Computed values

- O at 3.2 atoms per nm² sandwiched by Os₂Al₃-type Ru₂Al₃(110) on either side, stacking from bottom to top, close-packed rows parallel: LAK + Landauer transport (remark: the same calculation in r2SCAN missed its lab check on sharp joins of pure metals; an idealized interface) RA 1.13 fΩ m², R̄ 36.5 %, area-normalised Landauer conductance, G/A 0.3226 ×10¹⁵ S/m²
- gas-phase elimination of atomic bromine from RhClBr₂⁺ yielding RhClBr⁺: ωB97M-V//ωB97X-D3(BJ) (remark: not checked against measurements; a ground state's spin is unsure; the ion may have a lower form) D(0 K) 1.59 eV
- the transition state of the gas-phase insertion HfF4 + SiH2 → Hf(SiH2F)F3, singlet path, step 2 of 2: ωB97X-D3(BJ) imag. freq. (abs. value) 101 cm^-1, sum of Hirshfeld charges on the atoms of the first reactant -0.10 e
- bare buckled-dimer Si(100), p(2×2) cell, following chlorine adsorption to 3.4 × 10¹⁴ cm⁻², A = 1.18 nm² per surface cell: r2SCAN+rVV10 (remark: from a provisional projection) mean ICOHP of the intact Si–Si back bonds before modification, for surface Si bonded to 1 Cl of the added atoms -5.59 eV, avg. ICOHP (Si–Si back bonds, intact), after modification, surface Si bound to 1 added Cl -5.29 eV
- cubic Sc2O3 [Ia-3], interstitial P, with the pure elements as reservoirs: HSE06 (remark: a lower state may be missing; not checked against measurements) ΔHf (EF = E_VBM + Eg/2) 3.16 eV, energetically most favorable charge state, Fermi level halfway between VBM and CBM 3 e, ΔEf(q = +3) with the Fermi energy at the VBM -5.41 eV, ΔEf(q = +1) with the Fermi energy at the VBM 1.73 eV, ΔEf(q = -1) with the Fermi energy at the VBM 9.60 eV
- cation-codoped polar orthorhombic HfO₂ containing Al (12.5% of cation sites) and Ta (12.5% of cation sites), mechanically free, single Hf₂₄Al₄Ta₄O₆₄ SQS, monodomain, long axis as 1, polarization as 3, sign of P taken from the fluorite reference: LDA (remark: not checked against measurements; uncertain, as one strain is very soft) piezoelectric charge constant d33 -2.0 pm/V, piezoelectric charge constant d31 -6.1 pm/V, piezoelectric charge constant d32 -1.3 pm/V, piezoelectric charge constant d15 -4.2 pm/V, piezoelectric charge constant d24 11.5 pm/V
- amorphous HfO2 on amorphous InGaZnO4, O atom (bonded to 1 Al at 1.82 Å, 1 Ga at 1.90 Å and 1 In at 2.27 Å; bonded to the added Al; 6.5 Å into the amorphous InGaZnO4 from the interface) at Al on Ga's site with added H (charge +1; 6.1 Å into the amorphous InGaZnO4 from the interface) in a stack: HSE06 ΔSCF (remark: atoms' shifts narrowly missed their lab check; one small model of the interface) O 1s chemical shift from the average binding energy in the bulk-like region of the amorphous InGaZnO₄ in the absence of the defect 1.27 eV
- ZrO₂, o-phase, Pbca, antipolar, lattice-matched to the polar phase's (001) plane under -1% biaxial strain, in its own preferred orientation by energy: PBEsol (remark: not checked against measurements) smallest pseudocubic lattice constant 5.000 angstrom, intermediate pseudocubic lattice constant 5.095 angstrom, longest pseudocubic lattice constant 5.204 angstrom